First-principles data

r2SCAN with HSE06 band edges gives the Be(Zn) defect in ZnBe3Se4 (P-43m) (under the most favorable growth conditions for the defect) (remark: Its formation energy is below zero at every Fermi level, so either the crystal takes up this defect in bulk, or a competing phase that would limit it isn't listed) a formation energy for EF in the middle of the band gap of -0.17 eV.
r2SCAN+rVV10 with HSE06 band edges predicts that the Vac(Ge) defect in Cu2CdGeTeSe3 (Cm) (under the most favorable growth conditions for the defect) has a formation energy for EF in the middle of the band gap of 2.46 eV.